Formula; Space group; Case; Method; Electron work function [eV]
HfTi4N; C2/c; (100) surface; r²SCAN; 3.74